First-principles data

Task: estimate the DFT (PBEsol) result for hexagonal Hf2InP (P63/mmc, no. 194) (under biaxial strain of +1.5% in the (0001) plane).
Answer: volume 20.4 A^3/atom

Task: estimate the PET-MAD-S 1.6 (machine-learned potential) result for Mg3Y4Ag (P4/mmm).
Answer: volume 26.7 A^3/atom